First-principles data

Crystal & Space group & Method & Calculated smallest direct gap [eV] & Calculated energy gap including spin-orbit interaction [eV] \\
\hline
Ca2 Li2 O13 Si5 & P-1 & HSE06 & 6.72 & 6.71 \\